- gas-phase dissociation BH2(NEtMe) → BH(NEtMe) + H: B2GP-PLYP-D3(BJ)//ωB97X-D3(BJ) (remark: not checked against measurements) bond dissociation energy D_0 4.45 eV